Simulation summary

At the N12 level, MgZnHfTiN4 [P2/m] (remark: doubtful) shows an electron effective mass of 0.49 electron masses.